amorphous indium-gallium oxide (1:5 In:Ga), O atom (bonded to 1 In and 2 Ga; 2.61 Å from the defect) at an O vacancy (charge +2; the missing O was bonded to 3 Ga; nearest metals Ga at 2.2 Å, Ga at 2.3 Å, Ga at 2.3 Å, Ga at 3.4 Å and In at 3.4 Å) by r²SCAN (remark: not checked against measurements; a learned potential made the glass; without the cell's charged background, about 0.2 eV higher per unit of positive charge; with the core hole its sign may differ) => initial-state chemical shift of the O 1s binding energy from its mean in the defect-free film 0.07 eV, initial-state O 1s core-level binding energy shift relative to the same atom in the defect-free structure 0.50 eV
amorphous gallium-zinc oxide (5:1 Ga:Zn), O atom (bonded to 2 Ga and 2 Zn; to 2 Ga and 1 Zn without the defect; 3.17 Å from the defect) at an O vacancy with one H 3.9 Å away (charge +1; as H on metal; the missing O was bonded to 3 Ga; the metals nearest to the vacant site are Ga at 1.8 Å, Ga at 2.1 Å, Ga at 2.4 Å, Ga at 2.9 Å and Ga at 3.2 Å) by r²SCAN (remark: not checked against measurements; a learned potential made the glass; without the cell's charged background, about 0.2 eV higher per unit of positive charge; with the core hole its sign may differ) => initial-state chemical shift of the O 1s binding energy from its mean in the defect-free film -0.33 eV, initial-state O 1s core-level binding energy shift relative to the same atom in the defect-free structure -0.17 eV